Simulation summary

Calculations on Ag2IF·H2O in P21 with r2SCAN+D4 yield a magnetic moment of 0.00 Bohr magnetons per atom.

Calculations on NaSn2F5 in I4/mmm, tetragonal with HSE06 yield a calculated E_gap of 4.33 eV.

With r2SCAN+rVV10, we obtain for Ca2CuZn in Pmma, orthorhombic a magnetic moment of 0.00 Bohr magnetons per atom.

Calculations on MgZrN2 in P-6m2 with HSE06 yield a calculated E_gap of 1.49 eV.

With rev-vdW-DF2, we obtain for GeTe3I2 in R-3m a magnetic moment of 0.00 Bohr magnetons per atom.

With r2SCAN, we obtain for alpha-Al2O3 in R-3c, rhombohedral an electronic dielectric permittivity εel (r2SCAN meta-GGA) of 3.06. Experiment gives it an electronic permittivity of 3.1 (single crystal, 300 K).

With r2SCAN+rVV10, we obtain for double perovskite Sr2CdWO6 in P2_1/c, monoclinic a magnetic moment of 0.00 Bohr magnetons per atom.

With r2SCAN, we obtain for K3NbO4 in P6_3mc, hexagonal a volume per atom of 21.7 Å³/atom.

Calculations on SiHBr in Pnma, orthorhombic with the Bethe-Salpeter equation (on r2SCAN's bands) yield a BSE binding energy of the lowest singlet exciton of 0.885 eV, a first bright exciton energy above S1 of 0.000 meV, a total oscillator strength of the first bright excitonic transition of 1.44 per nm³, a first bright exciton's oscillator strength in its most strongly absorbed polarisation of 4.3 per nm³ and a singlet–triplet exchange splitting of the lowest exciton of 203.2 meV.

Calculations on rhombohedral BiAlO3 in R3c with HSE06 yield a volume per atom of 11.1 Å³/atom.

Calculations on Rb2CaSiO4 in I-4, tetragonal with LDA yield a magnetic moment of 0.00 Bohr magnetons per atom.

Calculations on Ti2CH2 in P-3m1, trigonal with r2SCAN+rVV10 yield a solar absorption efficiency of a flat surface of 46 %, a localized surface plasmon resonance quality factor −ε1/ε2 at 633 nm of 0.16, a R at 633 nm of 53 % and an absolute reflectance anisotropy between polarizations at 633 nm of 0 points.